1. magnesium oxide (Fm-3m), substitutional Sc on the Mg site paired with the O vacancy (Sc(Mg)–V(O)), charge 0, spin 1/2, about C2v symmetry, nucleus: O with 5 Mg at 2.03 to 2.14 Å and 1 Sc at 2.21 Å, 2.21 Å from the atom with the most spin, mean of 2 alike: HSE06 principal component of A(¹⁷O) with the smallest absolute value -2.07 MHz, oxygen-17 hyperfine interaction tensor eigenvalue with the middle absolute value -2.22 MHz, oxygen-17 hyperfine interaction tensor eigenvalue farthest from zero -18.9 MHz, core contribution to the ¹⁷O Fermi contact term 3.35 MHz
2. gaseous CH2(SiMe3)2, name: bis(trimethylsilyl)methane: G0W0@ωB97X-D3(BJ)//ωB97X-D3(BJ) binding energy of occupied level 7, counted from the highest, with levels of like energy grouped 13.8 eV, binding energy of occupied level 8, counted from the highest, with levels of like energy grouped 14.2 eV, binding energy of occupied level 9, counted from the highest, with levels of like energy grouped 14.5 eV, binding energy of occupied level 10, counted from the highest, with levels of like energy grouped 14.8 eV, binding energy of occupied level 11, counted from the highest, with levels of like energy grouped 15.3 eV, binding energy of occupied level 12, counted from the highest, with levels of like energy grouped 15.7 eV
3. alpha-quartz silica (P3221), substitutional S on the O site paired with the Si vacancy (S(O)–V(Si)), charge +1, spin 1/2, about C1 symmetry, nucleus: O with 1 S at 1.57 Å and 1 Si at 1.66 Å, 1.57 Å from the atom with the most spin: r²SCAN on HSE06 geometries (remark: this charge is never the stable one) nuclear quadrupole coupling constant of ¹⁷O -8.77 MHz, spin-up minus spin-down electron count in the atom's Voronoi cell 0.062 electrons
4. step 1,3-cyclohexadiene* → cyclo[CH2CHCHCHCHCH]* + H* on Ru(0001) bearing a precoverage of 2.9 CH2CHCH2 per nm², 1.02 nm² cell, chd: 1,3-cyclohexadiene: RPBE//rev-vdW-DF2 (remark: the reactant is unbound in this method, so this means little) activation energy from the adsorbed reactant 0.30 eV